DFT results

A Zn atom (neighbours O at 1.96, 2.00 and 2.03 Å; H at 1.57 Å; nearest metal Zn at 2.72 Å; 1.57 Å from the defect) at an O vacancy holding one H (charge +1; as H on metal; the missing O was bonded to 1 In, 1 Ga and 2 Zn; nearest metals Ga at 2.0 Å, Zn at 2.2 Å, Zn at 2.4 Å, In at 3.0 Å and Ga at 3.1 Å) in amorphous InGaZnO4 was studied in DFT (r2SCAN) (remark: such values missed their lab check; a learned potential made the glass), where its QCC C_Q for Zn-67 equals -18.3 MHz and its quadrupole asymmetry parameter η equals 0.74.